Calculated properties

## rutile SnO2 (P42/mnm), Ge on Sn's site, neutral
HSE06 (partly with r²SCAN force constants) + T-matrix results
remark: not checked against measurements
frequency of the lowest phonon-scattering resonance, sharp or broad, determined from scattering phase shifts: 4.2 THz

## Pca2₁ Hf<sub>0.5</sub>Zr<sub>0.5</sub>O<sub>2</sub>, (011) film at -2% biaxial strain, one quasi-random Hf16Zr16O64 cell, lowest unconstrained path found for polarization reversal in 32 formula units
r²SCAN results
remark: not checked against measurements; the path passes a structure below both polar states
ΔE<sub>sw</sub> (switching barrier): 23.2 meV per formula unit